Calculated properties

When O incorporated on the As sublattice (O_As) in zinc-blende GaAs (space group No. 216) (neutral, 1 unpaired electron, O relaxed off the site) is calculated with PBEsol (partly with r²SCAN force constants) + T-matrix and Boltzmann transport (remark: the same calculation in r2SCAN missed its lab check; leaves out scattering by the defect's spin or reorientation; rough, as it relaxed to another structure than r2SCAN's; that move may be an artifact of one k-point), the n_defect for a 10% reduction in κL at 300 K is 1.7e+19 per cm³ and the n_defect for a 50% reduction in κL at 300 K is 2.4e+20 per cm³.
When Mg incorporated on the Ga sublattice (Mg_Ga) in alpha-Ga2O3 (charge -1, no free-carrier scattering, averaged over directions) is calculated with HSE06 (partly with r²SCAN force constants) + T-matrix and Boltzmann transport (remark: the same calculation in r2SCAN missed its lab check on dopants that give free carriers; the defect's scattering is probably a little low), the n_defect for a 10% reduction in κL at 300 K is 4.2e+20 per cm³.
When a B interstitial defect (B_i) in zinc-blende AlAs (charge +1, no free-carrier scattering) is calculated with PBEsol (partly with r²SCAN force constants) + T-matrix and Boltzmann transport (remark: the same calculation in r2SCAN missed its lab check on dopants that give free carriers; the defect's scattering is probably a little low; from a small supercell, whose images affect the defect strongly; rough, as a distortion around the defect is nearly unstable; rough, as it relaxed to another structure than r2SCAN's; that move may be an artifact of one k-point), the n_defect for a 10% reduction in κL at 300 K is 2.6e+18 per cm³ and the n_defect for a 50% reduction in κL at 300 K is 5e+19 per cm³.
We ran PBEsol (partly with r²SCAN force constants) + T-matrix and Boltzmann transport on Mo incorporated on the C sublattice (Mo_C) in 4H-SiC (space group No. 186) (4H polytype, hexagonal (h) C site, charge +2, Mo relaxed off the site, like an interstitial beside a vacancy, no free-carrier scattering, averaged over directions) (remark: the same calculation in r2SCAN missed its lab check on dopants that give free carriers; the defect's scattering is probably a little low; from a small supercell, whose images affect the defect strongly) and found that its n_defect for a 10% reduction in κL at 300 K is 1.6e+18 per cm³ and its n_defect for a 50% reduction in κL at 300 K is 2.2e+19 per cm³.
When Ge incorporated on the In sublattice (Ge_In) in hexagonal InN (charge +1, no free-carrier scattering, averaged over directions) is calculated with r²SCAN + T-matrix and Boltzmann transport (remark: this method missed its lab check on dopants that give free carriers; the defect's scattering is probably a little low), the n_defect for a 10% reduction in κL at 300 K is 8.4e+18 per cm³ and the n_defect for a 50% reduction in κL at 300 K is 1.7e+20 per cm³.
When a vacant As lattice site in zinc-blende InAs (charge +1, no free-carrier scattering) is calculated with HSE06 (partly with r²SCAN force constants) + T-matrix and Boltzmann transport (remark: the same calculation in r2SCAN missed its lab check on dopants that give free carriers; the defect's scattering is probably a little low; a lower structure may have been missed; this charge state may not be the stable one), the n_defect for a 10% reduction in κL at 300 K is 1.5e+18 per cm³ and the n_defect for a 50% reduction in κL at 300 K is 3.1e+19 per cm³.
When a Fe interstitial defect (Fe_i) in C (space group No. 227) (charge -1, 1 unpaired electron, no free-carrier scattering) is calculated with PBEsol (partly with r²SCAN force constants) + T-matrix and Boltzmann transport (remark: the same calculation in r2SCAN missed its lab check on dopants that give free carriers; leaves out scattering by the defect's spin or reorientation; rough, as its spin state depends on the k-points; sensitive to a small gap between the defect's levels), the n_defect for a 10% reduction in κL at 300 K is 6.8e+17 per cm³ and the n_defect for a 50% reduction in κL at 300 K is 8.4e+18 per cm³.
We ran r²SCAN + T-matrix and Boltzmann transport on C incorporated on the N sublattice (C_N) in wurtzite AlN (charge -1, no free-carrier scattering, averaged over directions) (remark: this method missed its lab check on dopants that give free carriers; the defect's scattering is probably a little low; the change in the bonds probably reaches beyond the atoms calculated) and found that its n_defect for a 10% reduction in κL at 300 K is 7.9e+19 per cm³.
We ran PBEsol (partly with r²SCAN force constants) + T-matrix and Boltzmann transport on a vacant O lattice site in ZnInGaO4 (space group No. 160) (ordered model, (1 Zn + 3 In)-coordinated O site, neutral, averaged over directions) (remark: the same calculation in r2SCAN missed its lab check; the real, disordered material conducts heat much less well; a lower structure may have been missed; this charge state may not be the stable one) and found that its n_defect for a 10% reduction in κL at 300 K is 1.1e+19 per cm³ and its n_defect for a 50% reduction in κL at 300 K is 3.2e+20 per cm³.
We ran PBEsol (partly with r²SCAN force constants) + T-matrix and Boltzmann transport on interstitial O in BN (space group F-43m) (neutral) (remark: the same calculation in r2SCAN missed its lab check; from a small supercell, whose images affect the defect strongly) and found that its n_defect for a 10% reduction in κL at 300 K is 6.1e+18 per cm³ and its n_defect for a 50% reduction in κL at 300 K is 9.3e+19 per cm³.
We ran HSE06 (partly with r²SCAN force constants) + T-matrix and Boltzmann transport on Ge on Al's site in alpha-Al2O3 (space group R-3c) (charge -3, Ge relaxed off the site, no free-carrier scattering, averaged over directions) (remark: the same calculation in r2SCAN missed its lab check on dopants that give free carriers; the defect's scattering is probably a little low; may not be converged in the phonon mesh) and found that its n_defect for a 10% reduction in κL at 300 K is 9.9e+18 per cm³ and its n_defect for a 50% reduction in κL at 300 K is 1.6e+20 per cm³.
We ran r²SCAN + T-matrix and Boltzmann transport on an O interstitial defect (O_i) in c-BAs (neutral) (remark: this method missed its lab check; rough, as an atom is too loosely held to be harmonic) and found that its n_defect for a 10% reduction in κL at 300 K is 9.2e+17 per cm³ and its n_defect for a 50% reduction in κL at 300 K is 9.8e+18 per cm³.
We ran r²SCAN + T-matrix and Boltzmann transport on a substitutional Ca dopant (Ca_Si) in c-Si (charge +1, 1 unpaired electron, Ca relaxed off the site, no free-carrier scattering) (remark: this method missed its lab check on dopants that give free carriers; leaves out scattering by the defect's spin or reorientation; rough, as its spin state depends on the k-points; rough, as an atom is too loosely held to be harmonic; its structure depends on the supercell's size) and found that its n_defect for a 10% reduction in κL at 300 K is 1.5e+18 per cm³ and its n_defect for a 50% reduction in κL at 300 K is 2.6e+19 per cm³.
We ran r²SCAN + T-matrix and Boltzmann transport on N incorporated on the P sublattice (N_P) in zinc-blende GaP (neutral) (remark: this method missed its lab check) and found that its n_defect for a 10% reduction in κL at 300 K is 3.2e+19 per cm³ and its n_defect for a 50% reduction in κL at 300 K is 4.9e+20 per cm³.
When an As interstitial defect (As_i) in diamond-cubic Ge (space group No. 227) (charge -1, no free-carrier scattering) is calculated with HSE06 (partly with r²SCAN force constants) + T-matrix and Boltzmann transport (remark: the same calculation in r2SCAN missed its lab check on dopants that give free carriers; from a small supercell, whose images affect the defect strongly), the n_defect for a 10% reduction in κL at 300 K is 4.8e+18 per cm³ and the n_defect for a 50% reduction in κL at 300 K is 8.9e+19 per cm³.
We ran r²SCAN + T-matrix and Boltzmann transport on Y incorporated on the Si sublattice (Y_Si) in beta-Si3N4 (space group No. 176) (charge -1, no free-carrier scattering, averaged over directions) (remark: this method missed its lab check on dopants that give free carriers; the defect's scattering is probably a little low; this method makes the pure crystal's conductivity far too high; a defect's relative effect may be much too large) and found that its n_defect for a 10% reduction in κL at 300 K is 1.5e+18 per cm³ and its n_defect for a 50% reduction in κL at 300 K is 2.3e+19 per cm³.
We ran PBEsol (partly with r²SCAN force constants) + T-matrix and Boltzmann transport on vanadium incorporated on the Ge sublattice in zinc-blende Ge0.5Si0.5 (ordered model, charge -1, 2 unpaired electrons, no free-carrier scattering) (remark: the same calculation in r2SCAN missed its lab check on dopants that give free carriers; leaves out scattering by the defect's spin or reorientation; from a small supercell, whose images affect the defect strongly; the real, disordered material conducts heat much less well) and found that its n_defect for a 10% reduction in κL at 300 K is 3.8e+18 per cm³ and its n_defect for a 50% reduction in κL at 300 K is 6e+19 per cm³.
We ran HSE06 (partly with r²SCAN force constants) + T-matrix and Boltzmann transport on C incorporated on the In sublattice (C_In) in zinc-blende InP (space group No. 216) (neutral, 1 unpaired electron, C relaxed off the site) (remark: the same calculation in r2SCAN missed its lab check; leaves out scattering by the defect's spin or reorientation) and found that its n_defect for a 10% reduction in κL at 300 K is 2.3e+18 per cm³ and its n_defect for a 50% reduction in κL at 300 K is 3.3e+19 per cm³.
When Ta incorporated on the Al sublattice (Ta_Al) in zinc-blende AlP (space group No. 216) (neutral, 2 unpaired electrons) is calculated with PBEsol (partly with r²SCAN force constants) + T-matrix and Boltzmann transport (remark: the same calculation in r2SCAN missed its lab check; leaves out scattering by the defect's spin or reorientation), the n_defect for a 10% reduction in κL at 300 K is 1.5e+18 per cm³ and the n_defect for a 50% reduction in κL at 300 K is 4.9e+19 per cm³.
We ran PBEsol (partly with r²SCAN force constants) + T-matrix and Boltzmann transport on Pd incorporated on the In sublattice (Pd_In) in c-In2O3 (S6-symmetric In site, charge +1, no free-carrier scattering) (remark: the same calculation in r2SCAN missed its lab check on dopants that give free carriers; the defect's scattering is probably a little low) and found that its n_defect for a 10% reduction in κL at 300 K is 2.1e+20 per cm³.
When interstitial B in MgO (space group Fm-3m) (charge +3, no free-carrier scattering) is calculated with PBEsol (partly with r²SCAN force constants) + T-matrix and Boltzmann transport (remark: the same calculation in r2SCAN missed its lab check on dopants that give free carriers; the defect's scattering is probably a little low), the n_defect for a 10% reduction in κL at 300 K is 1.6e+19 per cm³ and the n_defect for a 50% reduction in κL at 300 K is 2.3e+20 per cm³.
We ran r²SCAN + T-matrix and Boltzmann transport on Mo on Ga's site in wurtzite GaN (space group P63mc) (charge +1, 2 unpaired electrons, no free-carrier scattering, averaged over directions) (remark: this method missed its lab check on dopants that give free carriers; the defect's scattering is probably a little low; leaves out scattering by the defect's spin or reorientation) and found that its n_defect for a 10% reduction in κL at 300 K is 1.1e+19 per cm³ and its n_defect for a 50% reduction in κL at 300 K is 1.7e+20 per cm³.
When a Ni interstitial defect (Ni_i) in zinc-blende BP (neutral) is calculated with PBEsol (partly with r²SCAN force constants) + T-matrix and Boltzmann transport (remark: the same calculation in r2SCAN missed its lab check), the n_defect for a 10% reduction in κL at 300 K is 3e+18 per cm³ and the n_defect for a 50% reduction in κL at 300 K is 6.4e+19 per cm³.
When Ga incorporated on the Al sublattice (Ga_Al) in zinc-blende AlSb (neutral) is calculated with PBEsol (partly with r²SCAN force constants) + T-matrix and Boltzmann transport (remark: the same calculation in r2SCAN missed its lab check), the n_defect for a 10% reduction in κL at 300 K is 4.9e+19 per cm³ and the n_defect for a 50% reduction in κL at 300 K is 7.7e+20 per cm³.